First-principles data

Task: estimate the PBE0-D3(BJ)/SMD//B3LYP-D4 result for NH<sub>2</sub>OH + Ga(OH)<sub>2</sub>(NHGa(OH)<sub>2</sub>(H<sub>2</sub>O))(H<sub>2</sub>O) → Ga(OH)<sub>2</sub>(ONH<sub>2</sub>)(H<sub>2</sub>O) + Ga(OH)<sub>2</sub>(NH<sub>2</sub>)(H<sub>2</sub>O) in aqueous solution (non-ionized species at 1 mol·L⁻¹ in pure water, solvent not modeled explicitly) (remark: checked against only a few measurements).
Answer: Δ<sub>r</sub>G(25 °C) -32.9 kJ mol⁻¹

Q: What does r2SCAN-D4/SMD//B3LYP-D4 give for the aqueous reaction with reactants H<sub>2</sub>O and SiH<sub>3</sub>(NHSiH<sub>3</sub>) and products SiH<sub>3</sub>(NH<sub>2</sub>) and SiH<sub>3</sub>(OH) (non-ionized species at 1 mol·L⁻¹ in pure water, solvent not modeled explicitly) (remark: checked against only a few measurements)?
A: The Δ<sub>r</sub>G(25 °C) is -31.8 kJ mol⁻¹.

Task: estimate the LC-ωPBE-D3(BJ)/SMD//B3LYP-D4 result for the formation of Al(OH)<sub>3</sub>(H<sub>2</sub>O) and Hf(OH)<sub>4</sub> from H<sub>2</sub>O and Hf(OH)<sub>3</sub>(OAl(OH)<sub>2</sub>(H<sub>2</sub>O)) in an aqueous medium (non-ionized species at 1 mol·L⁻¹ in pure water, solvent not modeled explicitly) (remark: checked against only a few measurements).
Answer: Δ<sub>r</sub>G(25 °C) 14.0 kJ mol⁻¹

Q: What does PBE0-D3(BJ)/SMD//B3LYP-D4 give for the conversion of H<sub>3</sub>PO<sub>4</sub> and Si(OH)<sub>2</sub>(GeH<sub>3</sub>)<sub>2</sub> to Si(OH)<sub>2</sub>(GeH<sub>3</sub>)(OP(O)(OH)<sub>2</sub>) and GeH<sub>4</sub> in aqueous medium (non-ionized species at 1 mol·L⁻¹ in pure water, solvent not modeled explicitly) (remark: checked against only a few measurements)?
A: The Δ<sub>r</sub>G(25 °C) is -91.0 kJ mol⁻¹.